{"formula": "lithium indium ditelluride", "sg": "#160", "case": "+2% biaxial strain in the (0001) plane", "xc": "PBEsol", "lattice strain perpendicular to the (0001) planes [%]": -1.616}
{"formula": "ordered W0.5Mo0.5O3", "sg": "#123", "case": "at 10 GPa", "xc": "PBE", "volume per atom [Å³/atom]": 13.4}